DFT results

HSE06 on r2SCAN geometries gives an O atom (bonded to 3 Ga; 3.05 Å from the defect) at an O vacancy holding one H (charge -1; as H on metal; the missing O was bonded to 3 Ga; nearest metals Ga at 1.7 Å, Ga at 1.8 Å, Ga at 2.2 Å, In at 3.2 Å and Ga at 3.4 Å) in a-InGaO (In:Ga = 1:5) (remark: such values missed their lab check; a learned potential made the glass; metals trap two of the electrons, and in HSE06 such forms are almost never as stable as charge +1) a ¹⁷O quadrupolar coupling constant C_Q of 5.96 MHz.
rev-vdW-DF2 gives SiH2CH3 adsorbed on Si-terminated C54-TiSi2(111) precovered with 1.7 C6H6 per nm² (1.82 nm² cell) (remark: this method missed its lab check on clean surfaces) a formation energy referenced to gas-phase CH4, SiH4 and H2 of -0.32 eV.